Simulation summary

When an As vacancy near the interface of Al2O3 on As-terminated In0.5Ga0.5As(001) (9.7 Å into the In0.5Ga0.5As from interface 1, the upper As-terminated (001) face of In0.5Ga0.5As against Al2O3, at a site bonded to 2 Ga + 2 In) is calculated with r²SCAN (remark: one site in one model; one charge is only metastable; the same calculation in HSE06 missed its lab check), the Et − Ev (+3/+1), In₀.₅Ga₀.₅As is -0.52 eV and the Et − Ev (+1/0), In₀.₅Ga₀.₅As is 0.48 eV.